First-principles data

O<sub>Si</sub> in Si (elemental silicon) (off-site O (O_i-vacancy-like), q = -1, spin moment 1 μ<sub>B</sub> per defect, n<sub>def</sub> = 1×10²⁰ cm⁻³, carrier scattering not included) was studied in PBEsol (partly with r2SCAN force constants) + T-matrix and Boltzmann transport (remark: the same calculation in r2SCAN missed its lab check on dopants that give free carriers; leaves out scattering by the defect's spin or reorientation; from a small supercell, whose images affect the defect strongly; rough, as an atom is too loosely held to be harmonic; sensitive to a small gap between the defect's levels), where its lattice thermal conductivity reduction at 300 K equals 65 % and its additional thermal resistivity at 300 K equals 14 m K/kW.

Within HSE06 on r2SCAN geometries, an In atom (bonded to 6 O; 3.38 Å from the defect) at interstitial H (charge -1; as H on metal; nearest metals Ga at 1.6 Å, In at 2.0 Å, Ga at 2.9 Å, Ga at 3.1 Å and Ga at 3.1 Å) in reduced-density amorphous InGaZnO<sub>4</sub> (ρ = 5.24 g cm⁻³) (remark: such values missed their lab check, which had only other elements; a learned potential made the glass; usually not the lowest form at this charge) is found to have a ¹¹⁵In NQCC (C_Q) of -258 MHz.

Within ωB97M-V/SMD//B3LYP-D4, the breaking of the Si-O bond in a cluster model of SiO<sub>2</sub>, Si(OH)<sub>3</sub>-OSi(OH)<sub>3</sub>, on reaction with H<sub>2</sub>SO<sub>4</sub> in the aqueous phase (associative reaction path, 1 M etchant as a preformed complex, 3 added explicit waters) (remark: this method missed its lab check) is found to have a ΔE<sub>elec</sub> of the product complex vs. separated reactants of -41.2 kJ/mol.

Within r²SCAN, an O atom (bonded to 3 Ga at 1.84 to 1.90 Å) in amorphous ternary oxide containing gallium and zinc in a mole ratio of 1 to 1 (no defects, quench #1) (remark: such values missed their lab check; a learned potential made the glass) is found to have an oxygen-17 quadrupolar coupling C_Q of 6.37 MHz and a η (EFG) of 0.17.